Within r2SCAN, F9Mg3NiRb [P-6c2, #188] is found to have a maximum local spin moment of 1.780 μB.